Computed values

rutile SnO$_{2}$, platinum at the tin position, spin magnetic moments of 1 and 0 μB in charge states +1 and 0, respectively; DD-r2SCAN + one-dimensional multiphonon theory with HSE06 coupling (remark: such values missed their lab check badly, and real capture can be far faster); σ$_{p}$ (direct multiphonon, 300 K, q = 0): 1.6e-15 cm²
gaseous Ru(NH2)Cl3; r2SCAN-D4//ωB97X-D3(BJ); triplet energy relative to the singlet state: 10.4 kJ/mol
pristine Mo(110), band of the antisymmetric N-C stretch of CH3 bonded to N (mixed with the rock of CH3 bonded to N; one mode per cell) at the reacting site before the step NMe2* + H* → HNMe2 (earlier: HNMe2 dissociates at a bond to H), 1.1 nm² supercell; rev-vdW-DF2 (remark: such values missed their lab check in r2SCAN+rVV10); harmonic vibrational frequency: 1080 1/cm
unsupported ($\bar{1}$11) nanosheet comprising 6 cationic layers of m-Hf$_{0.5}$Zr$_{0.5}$O$_{2}$ (P21/c), plane-by-plane Hf–Zr alternation, no passivation, Dy_Hf ×2 and V_O ×1 per 44 Å², dopants in the outermost cation plane; r2SCAN+rVV10 (remark: not checked against measurements); effective coordination number averaged over Dy sites: 5.45; avg. bond length (Dy): 2.250 Å; average net Bader charge per Dy atom: 2.11 e; distance between the two closest Dy atoms: 3.50 Å; closest Dy-to-O-vacancy distance: 2.13 Å; avg. bond-vector change (far from dopants): 0.01 Å
gaseous Se(NH2)(NHtBu)⁻, doublet, anion of: amido(tert-butylamido)selenium; ωB97X-D3(BJ) (remark: the ion is at best metastable); shortest centre–ligand Se–N bond distance: 2.073 Å; longest center-to-ligand Se–N distance: 2.094 Å; bond angle ∠(N–Se–N): 151 degrees
gaseous Zr(NH2)(NMe2)2, name: amidobis(dimethylamido)zirconium; binary-encounter-Bethe (BEB) theory on G0W0 levels//ωB97X-D3(BJ) (remark: not checked against measurements); peak value of the total electron ionisation cross-section Q$_{ion}$: 26.7 Å²; energy of the electron-impact ionisation cross-section maximum: 70 eV
monoclinic Ga$_{2}$O$_{3}$, cadmium at the gallium position, charge 0, spin 1/2, on the Ga site with 6 O at a mean 2.00 Å, about C1 symmetry, nucleus: O with 2 Ga at 1.80 to 1.81 Å and 1 Cd at 2.11 Å, 3.19 Å from the atom with the most spin; r2SCAN on HSE06 geometries; oxygen-17 quadrupole coupling constant (QCC): 6.44 MHz; site spin magnetisation (Voronoi-cell integration): 0.040 electrons
m-HfO$_{2}$(001) on a-SiO$_{2}$, O atom (bonded to 4 Hf at 2.12 to 2.31 Å; 2.5 Å from the defect's centre; 5.2 Å into the monoclinic HfO2 from the interface) at an O vacancy (charge 0; 5.9 Å into the monoclinic HfO2 from the interface) in a stack; HSE (remark: one small model of the interface); IAO-derived net atomic charge q(O) in the ground state: -0.77 e
magnesium zinc oxide (MgZnO$_{2}$) [Pmc2$_{1}$], platinum at the magnesium position, alloy with ordered site occupancies, growth conditions best suited to forming the defect, μ_Pt − μ_Pt(elemental) = 0 eV, μ_Mg − μ_Mg(elemental) = -4.79 eV; r2SCAN with HSE06 band edges (remark: the host itself is unstable; the chemical potentials are unsure; an unsure finite-size correction; not checked against measurements); energy of formation for net charge +3 with the electron chemical potential at the VBM: -0.58 eV
the product complex of the gas-phase protolysis HfH3(CH3O) + H2 → HfH4 + CH3OH, singlet; PW6B95-D3(BJ)//ωB97X-D3(BJ) (remark: not checked against measurements); 298 K enthalpy referenced to the isolated reactants: 142.7 kJ/mol
an O vacancy near the interface of amorphous La2O3 on amorphous HfO2, 4.5 Å into the amorphous La2O3 from interface 2, at a site bonded to 4 La, Fermi level at the VBM of amorphous La2O3, against O2 molecules; HSE (remark: one site in one model; not converged with the cell's size; a lower structure may be missing; not checked against measurements); formation energy (q = +2): -0.68 eV
Zn$_{2}$SnO$_{4}$ (P$_{4122}$) doped to 1.5×10²¹ cm⁻³ with F on the O sublattice (3.12% of sites), neutral periodic dopants (3 Zn, 1 Sn neighbours), undoped r2SCAN lattice, 1 site symmetry, no spin-orbit; TASK on r2SCAN geometries (remark: not checked against measurements; another form is close in energy, and other methods may prefer it); doped-to-undoped band velocity ratio at the Fermi surface, corrected for supercell band folding: 0.99; band-unfolding weight on the Fermi surface: 97 %; F-derived fraction of the band at the Fermi level E$_{F}$: 1.2 %; contribution of the replaced host atom to the band at the Fermi surface before doping: 1.6 %
reaction Ti(CH3)2Cp2* → Ti(CH2)(CH3)Cp2* + H* on Si-terminated C54-TiSi2(111) precovered with 13.2 H per nm², 1.82 nm² surface supercell; r2SCAN+rVV10//rev-vdW-DF2 (remark: the same calculation in rev-vdW-DF2 missed its lab check on clean surfaces' barriers; the layer has a lower arrangement that the search missed; the barrier may be too high, as the path starts above the reactants' lowest state; the surface itself rearranges; counts from the reactant's rearranged layer; the top may be too high, as its layer is in a higher form than the reactant's; the search may have missed a lower arrangement of the layer; may include a further rebuilding of the surface; only an estimate, as no saddle converged); apparent activation barrier, referenced to the gas-phase reactant: 1.48 eV; ΔE$_{TS}$ relative to the clean surface (gas-phase reference for both): 1.71 eV
hydrolytic Si–H scission in SiH$_{3}$-H by H$_{3}$O⁺ under acidic aqueous conditions, 1 M etchant, +3 explicit H2O, direct reaction, no adduct formed; DLPNO-CCSD(T)/CBS//B3LYP-D4 plus ωB97M-V/SMD solvation (remark: this method missed its lab check; probably too high, as the hydronium must stay beside the bond); Gibbs free energy barrier at 25 °C (largest rise from the reactants or any preceding minimum): 137.9 kJ/mol; per-bond log10 TST rate (rate in s⁻¹) for 1 M etchant at T = 25 °C: -11.4
Cu/Re(0001) (single adatom); RPBE (remark: the same calculation in r2SCAN+rVV10 missed its lab check on barriers); lowest hopping diffusion barrier: 0.165 eV
H⁺ release from aqueous [Co(C$_{3}$H$_{2}$O$_{4}$)(H$_{2}$O)$_{4}$]⁺ to form dissolved [Co(C$_{3}$H$_{2}$O$_{4}$)(OH)(H$_{2}$O)$_{3}$], ligand, in any protonation state: malonate; DLPNO-CCSD(T)/CBS//B3LYP-D4 plus ωB97M-V/SMD solvation with no outer waters and a literature proton hydration energy (remark: the same calculation in ωB97M-V/SMD missed its lab check; the method's mean absolute error on like measurements is 4.4 log units); acid dissociation exponent at 25 °C: 2.8